Simulation summary

Crystal  Symmetry  System  Functional  Result
trigonal Ga2VSe4  P-3m1  -  r2SCAN+rVV10  average volume per atom 23.4 Å3/atom
cubic Ba2YRuO6  Fm-3m  -  r2SCAN+rVV10  ρ 6.45 g/cm³; energy above the lowest-energy combination of other phases -75 meV/atom; cohesive energy of the solid 6.08 eV atom⁻¹
triclinic NaBiW2O8  P-1  -  HSE06  total magnetic moment per atom 0.00 μ_B/atom
tetragonal Li2MgS2  P4_2/nmc  -  HSE06  average volume per atom 18.3 Å3/atom
rhombohedral Cs2In3Br9  R3m  -  r2SCAN+rVV10  total magnetic moment per atom 0.00 μ_B/atom
W3MnB4  Amm2  -  r2SCAN  formation energy from the elements -0.39 eV atom⁻¹
Ni3MnO4  I4/mmm  double counting: following, kelvin: 600  PBEsol+DMFT at 600 K  proportion of states on the magnetic ions at the poorer edge of the DMFT band gap, defined as 0 if the gap is absent or set by a broad band 0.0 %
orthorhombic NdRuB2  Pnma  -  PBE  ρ 8.30 g/cm³; energy above the lowest-energy combination of other phases 67 meV/atom; electronic density of states at the Fermi level N(EF) 0.84 per eV per atom
Gd2Pd5Ag  P4/mmm  -  r2SCAN  ρ 11.19 g/cm³; energy above the lowest-energy combination of other phases -33 meV/atom; cohesive energy of the solid 4.71 eV atom⁻¹; electronic density of states at the Fermi level N(EF) 0.16 per eV per atom
trigonal CsPbAs  P3m1  -  r2SCAN+rVV10  ρ 6.19 g/cm³; cohesive energy of the solid 2.78 eV atom⁻¹
cubic TiCl2  Fd-3m  -  r2SCAN+U+rVV10  calculated energy band gap 1.88 eV
CoCrO(PO4)  C2/c  -  r2SCANh  total magnetic moment per atom 0.00 μ_B/atom